First-principles data

- Li3LaP2 [P-3m1]: DFT (r2SCAN) formation energy -1.16 eV/atom
- boron nitride (BN) [P3₁12, no. 151]: r²SCAN+D4 formation energy -1.40 eV/atom; vs measured: BN (phase not stated): formation enthalpy -251 kJ/mol (298 K, fluorine bomb calorimetry)